Simulation summary

## Ge1 Ni3 Te2 [P6_3/mmc, no. 194], 2D sheet, 1L
rVV10 results
density of states within about 0.2 eV of the Fermi level: 0.634 states/eV per atom